{"formula": "rock-salt ThC", "sg": "Fm-3m", "xc": "r²SCAN", "bulk modulus B0 [GPa]": 139, "measured": "bulk modulus 125 GPa"}
{"formula": "P3̄m1 Cs₂PtC₂(101̄0) on top of Fm3̄m lithium bromide (100)", "xc": "r²SCAN+rVV10", "ideal work of separation (W_sep) [J/m²]": 0.168, "smallest cross-interface atomic separation [angstrom]": 3.46, "interface dipole barrier [eV]": -0.218}
{"formula": "Im3̄m lithium(100) on top of Pm3̄m NbRh₃(100)", "xc": "r²SCAN+rVV10", "ideal work of separation (W_sep) [J/m²]": 2.77, "smallest cross-interface atomic separation [angstrom]": 2.52, "contact potential [eV]": -1.54}
{"formula": "junction between AlAs₀.₁₈₇₅P₀.₈₁₂₅ and AlAs₀.₆₂₅P₀.₃₇₅ on AlAs₀.₁₈₇₅P₀.₈₁₂₅(001)", "xc": "HSE06+SOC", "conduction band offset of the second layer with respect to the first layer [eV]": 0.0572, "valence band offset of the first layer with respect to the second layer [eV]": -0.319, "computed energy gap of the first layer [eV]": 2.15, "computed energy gap of the second layer [eV]": 1.88}
{"formula": "Fm3̄m sodium chloride (100) on top of R3̄m sodium lutetium sulfide (101̄4)", "xc": "r²SCAN+rVV10", "ideal work of separation (W_sep) [J/m²]": 0.772, "smallest cross-interface atomic separation [angstrom]": 2.74, "interface dipole barrier [eV]": -0.931}
{"formula": "F4̄3m gallium phosphide (110) on top of P4₂/m palladium sulfide (110)", "xc": "r²SCAN+rVV10", "ideal work of separation (W_sep) [J/m²]": 0.958, "smallest cross-interface atomic separation [angstrom]": 2.11, "interface dipole barrier [eV]": -0.708}
{"formula": "titanium diselenide/single-layer WSi₂N₄", "xc": "r²SCAN+rVV10", "unrelaxed work of separation W_sep [J/m²]": 0.299, "height of the monolayer above the substrate surface [angstrom]": 3.38, "work function Φ of the contact [eV]": 5.45, "vacuum level shift on adding the 2D layer [eV]": -0.301}
{"formula": "gallium in platinum at 900 K", "xc": "r²SCAN", "free energy of solute segregation to grain boundaries [eV]": -0.025, "GB segregation energy at the energetically preferred site [eV]": -0.536, "misfit volume ΔV [Å3]": -1.34}